Crystal, Space group, Functional, Remark, Energy of mixing from Cu2GeS3 and Ag2GeS3 in the Cc structure [meV/atom]
triclinic AgCuGeS3, P1, TPSSh, doubtful: it includes the strain energy of another functional's geometry, 8.947